Calculated properties

Formula & Symmetry & System & Theory & Remark & Result \\
\hline
bare zinc-blende ZnS(110) & - & etch step HBr(g) → Br (on 1 Zn) + H (on 1 S) (HBr splitting its H-Br bond, starting over Zn and S), surface unit cell of 1.22 nm² & r2SCAN+rVV10 & not checked against measurements; no saddle was found; the barrier from the intact adsorbed state is unknown & energy barrier from the start of the reaction path 0.00 eV \\
low-density amorphous InGaZnO$_4$ (5.53 g/cm³) & - & O atom (bonded to 1 In, 1 Ga and 1 Zn; to 1 In, 1 Ga and 2 Zn without the defect; 2.85 Å from the defect) at an O vacancy holding one H (charge -1; as H on metal; the missing O was bonded to 1 In and 2 Zn; nearest metals Zn at 1.2 Å, In at 1.9 Å, Zn at 2.1 Å, Ga at 3.1 Å and Zn at 3.7 Å) & HSE06 on r2SCAN geometries & such values missed their lab check; a learned potential made the glass; metals trap two of the electrons, and in HSE06 such forms are almost never as stable as charge +1; includes a lasting rearrangement of the glass & ¹⁷O quadrupole coupling constant (C_Q) 4.04 MHz \\
the reaction Ir(CH2CHCHCH2)(Cp)* → Ir(CH2CHCHCH2)* + (Cp)* on Ir(111) & - & - & rev-vdW-DF2 & this method puts whole depositions too far uphill & reaction energy for separately adsorbed reactants and products -2.98 eV \\
amorphous In-Ga-Zn oxide (In:Ga:Zn = 4:2:3) & - & O atom (bonded to 3 In and 1 Zn at 2.05 to 2.21 Å), defect-free, quenched sample 1 & HSE06 on r2SCAN geometries & such values missed their lab check; a learned potential made the glass & ¹⁷O quadrupole coupling constant (C_Q) 2.10 MHz \\
Si on Hf's site in a stack of amorphous HfO2 between TaN(001) electrodes & - & 2.4 Å from the electrode's outer plane at interface 1, at a site bonded to 1 N + 6 O, 8.0×10¹³ per cm² & r2SCAN & one site in one model & Bader electron transfer from the defect to the electrode 1.34; shortest bond distance from the Si atom, to a neighboring O 1.66 Å; QTAIM atomic charge of Si 3.27 e \\
amorphous SiO2 with 4.1 OH per nm² & - & reaction O-H* + Mo(NtBu)2(NMe2)2 → O-Mo(NtBu)2(NMe2)* + HNMe2 (Mo(NtBu)2(NMe2)2 = bis(tert-butylimido)bis(dimethylamido)molybdenum) at a full inhibitor layer of (dimethylamino)trimethylsilane (bound by SiMe3(NMe2) + H* → SiC3H9* + C2H7N; 2.8 per nm²), less one molecule per cell,, 1.45 nm² cell, gas at 10 Pa & transition-state theory on ωB97M-V//r2SCAN+rVV10 & not checked against measurements; one patch of a glass that a learned potential made; the slab has a lower form; with estimated vibrations & log10(r$_{net}$ / s⁻¹) per site at 150 °C, competing reactions neglected 3.2; log10(r$_{net}$ / s⁻¹) per site at 250 °C, competing reactions neglected 1.8; log10(r$_{net}$ / s⁻¹) per site at 350 °C, competing reactions neglected 0.8 \\
gas-phase dissociation Ru(dmbd) → Ru + dmbd & - & dmbd: 2,3-dimethylbutadiene & ωB97M-V//ωB97X-D3(BJ) & not checked against measurements; an atom's spin-orbit lowering may be too small & bond dissociation energy at 0 K 2.36 eV \\
Ti$_2$PbC & P6$_3$/mmc, hexagonal & single-crystalline, (10$\bar{1}$1) top surface, in-plane current with I ⟂ [$\bar{1}$2$\bar{1}$0], specularity parameter p = 0 at all surfaces & r2SCAN + a Boltzmann size-effect model & not checked against measurements; its bulk resistivity comes from a calculation that missed its lab check & ρ(295 K) of a square wire, w = h = 5 nm 120 micro-ohm cm; ρ(295 K) of a square wire, w = h = 10 nm 87.9 micro-ohm cm; ρ(295 K) of a square wire, w = h = 20 nm 71.3 micro-ohm cm \\
gaseous Si(SiCl3)Cl & - & name: chloro(trichlorosilyl)silicon & r2SCAN-D4//ωB97X-D3(BJ) & - & adiabatic ionization energy (AIE) 8.25 eV \\
the aqueous conversion of [MoO2(C2HO4)2(H2O)2] (distorted octahedral, singlet, ligand bound by 2 carboxyl O, protonated at carboxyl O ×2) to [MoO2(C2HO4)2(H2O)] (octahedral, singlet, ligand bound by 3 carboxyl O, protonated at carboxyl O ×2) & - & balanced by liquid water; ligand, in any protonation state: oxalate & PBE0-D3(BJ)/SMD//B3LYP-D4 with no outer waters & not checked against measurements & change in standard Gibbs free energy at 25 °C -17.7 kJ/mol \\
gaseous Si(CF3)3 & - & name: tris(trifluoromethyl)silicon & r2SCAN-D4//ωB97X-D3(BJ) & this method's mean absolute error is over its lab check's limit & adiabatic electron affinity 3.37 eV \\
solution-phase reaction SiF(NHSiH$_3$)$_3$ + H$_2$O$_2$ → SiH$_3$(NH$_2$) + SiF(OOH)(NHSiH$_3$)$_2$ (solvent: water) & - & pure water as a continuum only, non-dissociated solutes at 1 mol/L & DLPNO-CCSD(T)/CBS//B3LYP-D4 plus ωB97M-V/SMD solvation & checked against only a few measurements & Gibbs free energy of reaction at 25 °C -10.8 kJ/mol \\
amorphous indium gallium oxide with an atomic In:Ga ratio of 1:5 & - & O atom (bonded to 3 Ga; 3.16 Å from the defect) at an O vacancy (charge 0; the missing O was bonded to 1 In and 3 Ga; nearest metals Ga at 1.3 Å, In at 2.2 Å, Ga at 2.4 Å, Ga at 3.0 Å and In at 3.5 Å) & HSE06 on r2SCAN geometries & such values missed their lab check; a learned potential made the glass & ¹⁷O quadrupole coupling constant (C_Q) 6.80 MHz \\
the reaction OSiO* → SiO* + O* on Rh(211) & - & - & RPBE//rev-vdW-DF2 & not checked against measurements & reaction energy for separately adsorbed reactants and products 0.18 eV \\
amorphous HfO2 with 6.7 OH per nm² & - & tetrakis(dimethylamido)hafnium adsorbed on a full inhibitor layer of ethanol (bound by EtOH + OH* → C2H5O* + H2O; 5.9 per nm²), 1.19 nm² cell & transition-state theory on ωB97M-V//r2SCAN+rVV10 & not checked against measurements; one patch of a glass that a learned potential made; with estimated vibrations & Arrhenius E$_a$ for molecular desorption at 250 °C 0.86 eV; log10[k$_{des}$,mol (s⁻¹)] at 150 °C 8.8; log10[k$_{des}$,mol (s⁻¹)] at 250 °C 10.8; log10[k$_{des}$,mol (s⁻¹)] at 350 °C 12.1 \\
amorphous Al$_2$O$_3$ with 7.2×10¹⁴ OH/cm² & - & Mo(CO)6 adsorbed on a full inhibitor layer of HCOOH (bound by HCOOH + OH* → CHO2* + H2O; 4.5 per nm²), less one molecule per cell,, supercell area 1.11 nm², p$_{gas}$ = 10 Pa & transition-state theory on rev-vdW-DF2//r2SCAN+rVV10 & not checked against measurements; one patch of a glass that a learned potential made; the slab has a lower form; with estimated vibrations & log10 of the equilibrium fractional coverage by the intact molecule at 250 °C, ignoring reactions -8.7 \\
gas-phase electron–RuF2Cl2 collision process yielding the RuFCl2⁺ fragment ion, a neutral F atom and 2 free electrons & - & - & ωB97M-V//ωB97X-D3(BJ) & not checked against measurements; a ground state's spin is unsure & reaction threshold energy from thermochemistry at 0 K 13.10 eV \\
bare Cu2O(111) & - & ordered monolayer of the phosphonic acid C18H39O3P (R-PO(OH)2 → RPO3H* + H*, R = octadecyl, H* on a surface anion), 3.23 molecules per nm², 1 per cell & rev-vdW-DF2 & this kind of calculation missed its lab check; such changes were mostly too negative; a non-stoichiometric surface may be more stable; includes a rearrangement of the surface & coating-induced vacuum level shift without band bending -0.89 eV \\
organosilicate glass (SiCOH) with one methyl group to three Si (modelled as Si30C10O55H30) & - & one NO molecule, at one cell's lowest site, centred 2.2 Å from the nearest atom of the undisturbed glass, closest contact O to H 2.57 Å & PBE0-D3(BJ) on r2SCAN+rVV10 geometries & not checked against measurements; the glass is a bond-switching model; the search can miss sites where the gas takes an electron or reacts; a lower site may be missing & dissolution energy (referenced to the free gas, negative if favorable) -0.19 eV \\
P at the (20-21)[1-210] symmetric tilt grain boundary in hcp Ru & - & one solute atom per 0.72 nm² & PBEsol & only its sign in r2SCAN was checked against measurements & Rice-Wang change in work of separation per solute atom, solute at its most stable site on either fracture surface (negative if embrittling) -1.69 eV \\
amorphous phase of In-Ga-Zn-O with 5:1:3 cation stoichiometry & - & O atom (bonded to 3 In and 1 Zn; to 2 In and 1 Zn without the defect; 3.32 Å from the defect) at an O vacancy (charge 0; the missing O was bonded to 4 In; nearest metals In at 1.7 Å, In at 1.9 Å, In at 2.1 Å, In at 2.6 Å and Zn at 3.2 Å) & r2SCAN & not checked against measurements; a learned potential made the glass; it may ionize in a larger cell; with the core hole its sign may differ & O 1s binding energy shift in the initial-state approximation, relative to the O mean in the pristine film 0.13 eV; initial-state contribution to the O 1s binding energy shift, referenced to the same atom with no defect present 0.21 eV \\
gas-phase ligand exchange Pt(acac)2 + SiH2Cl2 → Pt(acac)Cl + SiH2ClOC(CH3)(CHC(CH3)(O)) & - & acac: acetylacetonate & PBE0-D3(BJ)//ωB97X-D3(BJ) & not checked against measurements & singlet TS enthalpy at 298 K with respect to the isolated reactants (step 2 of 2) 84.7 kJ/mol \\
Al$_{0.75}$Sc$_{0.25}$N in the flat-layer P6_3/mmc-type hexagonal structure (planarity imposed), 16.7% of cation sites occupied by In & - & σ = 0, single SQS configuration, Al$_{28}$Sc$_{12}$In$_8$N$_{48}$ & HSE06 on r2SCAN+rVV10 geometries & not checked against measurements & VBM position with the wurtzite VBM as zero, anion-aligned 1.04 eV; shift of the conduction band minimum from its wurtzite-phase value, referenced to the anions 0.24 eV \\
GaN & P6$_3$mc, hexagonal & wurtzite phase, strained uniaxially along the (11$\bar{2}$0) normal, zero transverse strain & r2SCAN & - & smallest Christoffel matrix eigenvalue ρv² over all directions at 21% tensile strain 1.3 GPa \\